Calculated properties

With binary-encounter-Bethe (BEB) theory on Hartree-Fock orbitals with an ωB97M-V threshold, we obtain for gaseous SeMe(OtBu) (name: (tert-butoxo)(methyl)selenium) (remark: not checked against measurements) an electron kinetic energy at the ionisation cross-section peak (E_peak) of 74 eV.